DFT results

YCuMnGe2 (I-4m2), +1.5% uniaxial strain along [110]
functional: HISS
volume: 18.1 Å³/atom

orthorhombic LiO2Cl (Cmcm, orthorhombic), P = 2 GPa
functional: HSE06+D3
calculated band gap: 4.53 eV

monoclinic CaS2 (C2/c, monoclinic)
functional: r2SCAN meta-GGA
formation energy: -1.57 eV/atom

rhombohedral ScSb3STe5 (R3m, rhombohedral)
functional: optB88-vdW
formation energy: -0.47 eV/atom

triclinic Hg2Mg4Te3S3 (P1, triclinic)
functional: r2SCAN meta-GGA
remark: without LO-TO splitting
highest zone-center phonon: 354 cm-1

hexagonal ZnCu6Ge (P-6m2, hexagonal)
functional: SevenNet-0 (machine-learned potential)
bulk modulus: 117 GPa

ScGaTe3 (Cmc21)
functional: rVV10
remark: without LO-TO splitting
highest zone-center phonon: 230 cm-1

cristobalite-type AlPO4 (I-4, tetragonal), (001)-plane biaxial strain: -1%
functional: HSE06 hybrid DFT
strain normal to the (001) plane: 0.460 %

monoclinic Ga2In2Se3Te (Cm, monoclinic)
functional: optB86b-vdW
hole mass (harmonic mean over directions): 0.158 m_e

tetragonal AlLaLi2O4 (I-42m, tetragonal), (110)-plane biaxial strain: +1.6%
functional: r2SCAN meta-GGA
volume: 11.4 Å³/atom

orthorhombic ZnSr2O3 (Immm, orthorhombic)
functional: rigid-ion Morse (force field)
remark: without LO-TO splitting
highest zone-center phonon: 492 cm-1

orthorhombic Ca3BaS4 (Cmmm, orthorhombic)
functional: mTASK
calculated band gap: 4.05 eV

monoclinic BiYNa2Te4 (P2/m, monoclinic)
functional: AM05
formation energy: -0.90 eV/atom

monoclinic Bi3SbIn4O12 (Pm, monoclinic)
functional: HSE12
remark: doubtful
hole mass (harmonic mean over directions): 2.912 m_e

Rb2CsKAg4Se4 (C2/m)
functional: r2SCAN meta-GGA
formation energy: -0.81 eV/atom

CaPdO3 (R-3)
functional: PET-OMat-S (machine-learned potential)
volume: 12.9 Å³/atom

ScIn4N5 (I-4m2)
functional: r²SCAN+rVV10
calculated smallest direct gap: 0.623 eV

cubic Pt3V (Pm-3m, cubic)
functional: HSE06 hybrid DFT
remark: without LO-TO splitting
highest zone-center phonon: 201 cm-1

tetragonal InAgAuSn (P42/mmc, tetragonal)
functional: r²SCAN+SOC
formation energy: 0.05 eV/atom

rhombohedral Bi2Sr3Se4Te2 (R-3m, rhombohedral)
functional: rVV10
elastic constant C13: 26.06 GPa
elastic constant C33: 51.64 GPa
elastic constant C44: 27.50 GPa
Poisson's ratio (Hill average): 0.253

trigonal Ga3InP4 (P3m1, trigonal), (10-10)-plane biaxial strain: -1.2%
functional: r²SCAN0
calculated smallest direct gap: 2.484 eV
energy relative to the unstrained cell: 3.723 meV/atom
mean in-plane stress, positive in tension: -2.363 GPa

In4Al3P6As (Cm), on the lattice of In4Al3P6Sb
functional: HISS+SOC
calculated band gap: 2.38 eV

triclinic SiAsS (P-1, triclinic)
functional: rev-vdW-DF2
volume: 23.1 Å³/atom

triclinic KCsSb2STe2Se (P1, triclinic)
functional: AM05
energy of mixing from K2Sb2STe2Se and Cs2Sb2STe2Se in the P1 structure: -2.363 meV/atom